DFT results

formula, space group, system, functional, remark, result
Au2 Ni1 Sn1, R3m, -, PBEsol+DMFT, -, largest lasting moment of a d shell in the paramagnet 0.171 μB; largest instantaneous moment of a d shell 0.973 μB; mass enhancement of the quasiparticles 1.460
CaNiO2, P4/mmm, -, PBEsol+DMFT, -, largest lasting moment of a d shell in the paramagnet 1.754 μB; largest instantaneous moment of a d shell 1.830 μB
ZnNiN, P4/mmm, on the lattice of MgNiN, PBEsol+DMFT, -, largest lasting moment of a d shell in the paramagnet 0.211 μB; largest instantaneous moment of a d shell 1.032 μB; mass enhancement of the quasiparticles 1.594
Al4 Ni7 Sn1, P-3m1, -, PBEsol+DMFT, -, largest lasting moment of a d shell in the paramagnet 0.068 μB; largest instantaneous moment of a d shell 0.978 μB; mass enhancement of the quasiparticles 1.289
As1 Ca1 Rh1, P213, P = 6 GPa, PBEsol+DMFT, -, largest lasting moment of a d shell in the paramagnet 0.025 μB; largest instantaneous moment of a d shell 1.088 μB; mass enhancement of the quasiparticles 1.051
T′-La2CuO4, I4/mmm, -, PBEsol+DMFT, -, largest lasting moment of a d shell in the paramagnet 0.166 μB; largest instantaneous moment of a d shell 0.741 μB; mass enhancement of the quasiparticles 1.537
Ag1 Cu2 Ga1 S4, Pmn21, -2% [001] uniaxial strain, PBEsol+DMFT, -, largest lasting moment of a d shell in the paramagnet 0.031 μB; largest instantaneous moment of a d shell 0.466 μB; mass enhancement of the quasiparticles 1.016
Co1 In1 Mn2, F-43m, -, PBEsol+DMFT, -, largest lasting moment of a d shell in the paramagnet 3.277 μB; largest instantaneous moment of a d shell 3.497 μB
Fe4 Ga1 In1 Ni2, P-4m2, -, PBEsol+DMFT, -, largest lasting moment of a d shell in the paramagnet 2.465 μB; largest instantaneous moment of a d shell 2.697 μB
Al1 Mg2 Ru1, P63/mmc, -, PBEsol+DMFT, -, largest lasting moment of a d shell in the paramagnet 0.073 μB; largest instantaneous moment of a d shell 1.296 μB; mass enhancement of the quasiparticles 1.084
vanadium disulfide, Pa-3, -, PBEsol+DMFT, -, largest lasting moment of a d shell in the paramagnet 2.928 μB; largest instantaneous moment of a d shell 3.106 μB
Al1 N1 Nb2, P63/mmc, -, PBEsol+DMFT, -, largest lasting moment of a d shell in the paramagnet 0.050 μB; largest instantaneous moment of a d shell 1.692 μB; mass enhancement of the quasiparticles 1.104
C5 Hf1 Mo1 Si3, P3m1, -, PBEsol+DMFT, -, largest lasting moment of a d shell in the paramagnet 0.244 μB; largest instantaneous moment of a d shell 1.739 μB; mass enhancement of the quasiparticles 1.172
I1 Li1 Ni1 O6, P312, -, PBEsol+DMFT, -, largest lasting moment of a d shell in the paramagnet 0.000 μB; largest instantaneous moment of a d shell 1.178 μB
C1 Cr2 O4 Ti2 Zr1, Imm2, -, PBEsol+DMFT, -, largest lasting moment of a d shell in the paramagnet 3.067 μB; largest instantaneous moment of a d shell 3.431 μB
Mn3 Pt7, C2/m, "uniaxial [010] strain of -3%, laterally clamped", PBEsol+DMFT, -, largest lasting moment of a d shell in the paramagnet 3.874 μB; largest instantaneous moment of a d shell 3.986 μB
Bi1 Cu1 Fe1, P4/nmm, "uniaxial [001] strain of +1.6%, laterally clamped", PBEsol+DMFT, -, largest lasting moment of a d shell in the paramagnet 2.036 μB; largest instantaneous moment of a d shell 2.438 μB
orthorhombic palladium monogermanide, -, -, PBEsol+DMFT, -, largest lasting moment of a d shell in the paramagnet 0.000 μB; largest instantaneous moment of a d shell 0.778 μB; mass enhancement of the quasiparticles 1.016
Co1 Ge1 Os2, F-43m, -, PBEsol+DMFT, -, largest lasting moment of a d shell in the paramagnet 1.017 μB; largest instantaneous moment of a d shell 1.577 μB; mass enhancement of the quasiparticles 2.221
Mn1 O8 Rh2 S1, P2/m, -, PBEsol+DMFT, -, largest lasting moment of a d shell in the paramagnet 2.978 μB; largest instantaneous moment of a d shell 3.151 μB
Au3 Ni1 Ti4, P4/mmm, -, PBEsol+DMFT, -, largest lasting moment of a d shell in the paramagnet 0.465 μB; largest instantaneous moment of a d shell 1.718 μB; mass enhancement of the quasiparticles 1.406
Mn1 O8 Rh2 Te1, P2/m, -, PBEsol+DMFT, -, largest lasting moment of a d shell in the paramagnet 2.997 μB; largest instantaneous moment of a d shell 3.161 μB
MnRu2Li, Fm-3m, -, PBEsol+DMFT, not the ground state, largest lasting moment of a d shell in the paramagnet 1.375 μB; largest instantaneous moment of a d shell 2.403 μB; mass enhancement of the quasiparticles 2.143
Ba2LaRuO6, R-3, -, PBEsol+DMFT, -, largest lasting moment of a d shell in the paramagnet 2.387 μB; largest instantaneous moment of a d shell 2.698 μB